At the MACE-MPA-0 (machine-learned potential) level, Ga6AuAgTi8 [I4/mmm, tetragonal] shows a polycrystalline shear modulus in the Voigt-Reuss-Hill approximation of 62.83 GPa, a Young's modulus (Voigt–Reuss–Hill average) of 162.1 GPa, a Γ-point frequency of the computational cell's topmost phonon branch of 267.2 cm^-1, an enthalpy of mixing ΔH_mix from the P4/mmm end members Ti4AuGa3 and Ti4AgGa3 of -4.365 meV/atom, a Poisson's ratio (Voigt–Reuss–Hill average) of 0.289 and an isotropic aggregate V_P of 5.450 km s⁻¹.
At the PET-OMat-S (machine-learned potential) level, VHf2C3 [P-3m1, trigonal] shows a polycrystalline shear modulus in the Voigt-Reuss-Hill approximation of 174.2 GPa, a Young's modulus (Voigt–Reuss–Hill average) of 423.6 GPa, a C11 of 472.3 GPa, a C12 of 135.3 GPa, a C13 of 140.9 GPa and a C33 of 454.8 GPa.
According to optPBE-vdW, PdBaS2 [Cmcm, orthorhombic] has a polycrystalline shear modulus in the Voigt-Reuss-Hill approximation of 18.20 GPa, a Young's modulus (Voigt–Reuss–Hill average) of 47.91 GPa, a Poisson's ratio (Voigt–Reuss–Hill average) of 0.316, an isotropic aggregate V_P of 3.721 km s⁻¹, an aggregate shear-wave velocity V_S of 1.929 km s⁻¹ and a Debye temperature (elastic) of 216.6 K.
According to EAM (force field), Co3Ni2Ag [P-6m2] has a polycrystalline shear modulus in the Voigt-Reuss-Hill approximation of 46.88 GPa, a Young's modulus (Voigt–Reuss–Hill average) of 126.5 GPa, a C11 of 209.6 GPa, a C12 of 121.3 GPa, a C13 of 89.22 GPa and a C33 of 243.9 GPa.
At the PET-MAD-S 1.6 (machine-learned potential) level, Pb2BeMgAs4 [I-4, tetragonal] shows a polycrystalline shear modulus in the Voigt-Reuss-Hill approximation of 25.92 GPa, a Young's modulus (Voigt–Reuss–Hill average) of 66.82 GPa, a C11 of 73.28 GPa, a C12 of 41.93 GPa, a C13 of 41.31 GPa and a C33 of 79.60 GPa.
At the MACE-MPA-0 (machine-learned potential) level, ordered Na0.25Li0.75S [C222, orthorhombic] shows a polycrystalline shear modulus in the Voigt-Reuss-Hill approximation of 10.27 GPa, a Young's modulus (Voigt–Reuss–Hill average) of 27.56 GPa, a Γ-point frequency of the computational cell's topmost phonon branch of 501.8 cm^-1, a Poisson's ratio (Voigt–Reuss–Hill average) of 0.343, an isotropic aggregate V_P of 5.254 km s⁻¹ and an aggregate shear-wave velocity V_S of 2.571 km s⁻¹.
According to SevenNet-0+D3(BJ) (machine-learned potential), AuBa2O2F [R-3m, rhombohedral] has a polycrystalline shear modulus in the Voigt-Reuss-Hill approximation of 8.36 GPa, a Young's modulus (Voigt–Reuss–Hill average) of 23.69 GPa, a C11 of 69.40 GPa, a C12 of 55.07 GPa, a C13 of 38.53 GPa and a C33 of 47.26 GPa.
At the PET-OMAD-S (machine-learned potential) level, Al3CuIr2Ru2 [R-3m, rhombohedral] shows a polycrystalline shear modulus in the Voigt-Reuss-Hill approximation of 103.2 GPa, a Young's modulus (Voigt–Reuss–Hill average) of 267.8 GPa, a C11 of 380.7 GPa, a C12 of 151.2 GPa, a C13 of 130.0 GPa and a C33 of 395.5 GPa.
At the PET-OMAD-S (machine-learned potential) level, Bi2AuRb2Cs3 [R-3m, rhombohedral] shows a polycrystalline shear modulus in the Voigt-Reuss-Hill approximation of 5.66 GPa, a Young's modulus (Voigt–Reuss–Hill average) of 14.82 GPa, a C11 of 24.68 GPa, a C12 of 10.47 GPa, a C13 of 3.50 GPa and a C33 of 31.96 GPa.
At the Stillinger-Weber (force field) level, Zn3Hg2S2Te3 [Imm2, orthorhombic] shows a polycrystalline shear modulus in the Voigt-Reuss-Hill approximation of 21.75 GPa, a Young's modulus (Voigt–Reuss–Hill average) of 58.85 GPa, a Poisson's ratio (Voigt–Reuss–Hill average) of 0.353, an isotropic aggregate V_P of 3.835 km s⁻¹, an aggregate shear-wave velocity V_S of 1.829 km s⁻¹ and a Debye temperature (elastic) of 205.0 K.
According to PET-OMAD-S (machine-learned potential), Cu4Pt7 [P-1, triclinic] has a polycrystalline shear modulus in the Voigt-Reuss-Hill approximation of 61.78 GPa, a Young's modulus (Voigt–Reuss–Hill average) of 169.4 GPa, a Poisson's ratio (Voigt–Reuss–Hill average) of 0.371, an isotropic aggregate V_P of 4.123 km s⁻¹, an aggregate shear-wave velocity V_S of 1.869 km s⁻¹ and a Debye temperature (elastic) of 261.4 K.
According to MACE-MPA-0 (machine-learned potential), MgCdZn4O6 [Cmmm] has a polycrystalline shear modulus in the Voigt-Reuss-Hill approximation of 60.11 GPa, a Young's modulus (Voigt–Reuss–Hill average) of 159.8 GPa, a Γ-point frequency of the computational cell's topmost phonon branch of 527.3 cm^-1, an enthalpy of mixing ΔH_mix from the I4/mmm end members MgZn2O3 and CdZn2O3 of 17.77 meV/atom, a Poisson's ratio (Voigt–Reuss–Hill average) of 0.329 and an isotropic aggregate V_P of 6.093 km s⁻¹.
At the EAM (force field) level, Pd2W [I4/mmm, tetragonal] shows a polycrystalline shear modulus in the Voigt-Reuss-Hill approximation of 28.63 GPa, a Young's modulus (Voigt–Reuss–Hill average) of 80.68 GPa, a C11 of 232.2 GPa, a C12 of 88.07 GPa, a C13 of 129.1 GPa and a C33 of 176.8 GPa.
According to PBEsol, AlIn2PSb2 [I-4m2, tetragonal] has a polycrystalline shear modulus in the Voigt-Reuss-Hill approximation of 26.62 GPa, a Young's modulus (Voigt–Reuss–Hill average) of 68.43 GPa, a C11 of 94.73 GPa, a C12 of 23.69 GPa and a C13 of 40.93 GPa.
According to HSE06, Ti2Cs2TeSe3 [P1, triclinic] has a polycrystalline shear modulus in the Voigt-Reuss-Hill approximation of 5.80 GPa, a Young's modulus (Voigt–Reuss–Hill average) of 15.07 GPa, a maximum local spin moment of 0.909 μ_B, an enthalpy of mixing ΔH_mix from the C2/c end members CsTiTe2 and CsTiSe2 of 2.169 meV/atom, a Poisson's ratio (Voigt–Reuss–Hill average) of 0.299 and an isotropic aggregate V_P of 2.272 km s⁻¹.
According to EAM (force field), Al3Cu3Ag [R3m, rhombohedral] has a polycrystalline shear modulus in the Voigt-Reuss-Hill approximation of 30.28 GPa, a Young's modulus (Voigt–Reuss–Hill average) of 82.28 GPa, a C11 of 148.1 GPa, a C12 of 80.71 GPa, a C13 of 71.93 GPa and a C33 of 131.3 GPa.
According to MACE-MPA-0 (machine-learned potential), PtNi2Cu3 [R-3m] has a polycrystalline shear modulus in the Voigt-Reuss-Hill approximation of 60.38 GPa, a Young's modulus (Voigt–Reuss–Hill average) of 161.2 GPa, a C11 of 266.7 GPa, a C12 of 139.8 GPa, a C13 of 93.89 GPa and a C33 of 278.0 GPa.
According to MACE-MPA-0 (machine-learned potential), RuCs4O4 [I4/m, tetragonal] (remark: not the ground state) has a polycrystalline shear modulus in the Voigt-Reuss-Hill approximation of 6.56 GPa, a Young's modulus (Voigt–Reuss–Hill average) of 17.78 GPa, a C11 of 33.34 GPa, a C12 of 12.38 GPa, a C13 of 13.88 GPa and a C33 of 36.50 GPa.
According to MACE-MPA-0 (machine-learned potential), Ni8Pd2Co4FeMn [Fmmm, orthorhombic] has a polycrystalline shear modulus in the Voigt-Reuss-Hill approximation of 94.60 GPa, a Young's modulus (Voigt–Reuss–Hill average) of 242.8 GPa, a Γ-point frequency of the computational cell's topmost phonon branch of 259.2 cm^-1, an enthalpy of mixing ΔH_mix from the Pmmm end members FeCo2PdNi4 and MnCo2PdNi4 of -0.297 meV/atom, a Poisson's ratio (Voigt–Reuss–Hill average) of 0.283 and an isotropic aggregate V_P of 5.866 km s⁻¹.
At the SevenNet-0 (machine-learned potential) level, Sr2MnCu3As4 [P-4m2] (remark: not the ground state) shows a polycrystalline shear modulus in the Voigt-Reuss-Hill approximation of 19.44 GPa, a Young's modulus (Voigt–Reuss–Hill average) of 53.23 GPa, a C11 of 88.28 GPa, a C12 of 51.85 GPa, a C13 of 56.61 GPa and a C33 of 107.9 GPa.
According to PBEsol, PdCaBN [P4/nmm, tetragonal] has a polycrystalline shear modulus in the Voigt-Reuss-Hill approximation of 71.94 GPa, a Young's modulus (Voigt–Reuss–Hill average) of 182.9 GPa, a C11 of 203.4 GPa, a C12 of 93.42 GPa, a C13 of 83.38 GPa and a C33 of 278.9 GPa.
At the PET-OMat-S (machine-learned potential) level, SnCu2Au2 [P4/mbm, tetragonal] shows a polycrystalline shear modulus in the Voigt-Reuss-Hill approximation of 26.21 GPa, a Young's modulus (Voigt–Reuss–Hill average) of 72.74 GPa, a C11 of 127.9 GPa, a C12 of 95.11 GPa, a C13 of 98.90 GPa and a C33 of 130.0 GPa.
At the PET-OMat-S (machine-learned potential) level, Ru7Ti2Ta3 [P-3m1, trigonal] shows a polycrystalline shear modulus in the Voigt-Reuss-Hill approximation of 41.75 GPa, a Young's modulus (Voigt–Reuss–Hill average) of 118.1 GPa, a C11 of 327.0 GPa, a C12 of 186.7 GPa, a C13 of 178.4 GPa and a C33 of 326.8 GPa.
At the HSE06 level, GaAl3P3Sb [Amm2, orthorhombic] shows a polycrystalline shear modulus in the Voigt-Reuss-Hill approximation of 46.20 GPa, a Young's modulus (Voigt–Reuss–Hill average) of 116.0 GPa, a Poisson's ratio (Voigt–Reuss–Hill average) of 0.255, a Vickers hardness H_V from an empirical formula of 6.976 GPa, an isotropic aggregate V_P of 6.450 km s⁻¹ and an aggregate shear-wave velocity V_S of 3.699 km s⁻¹.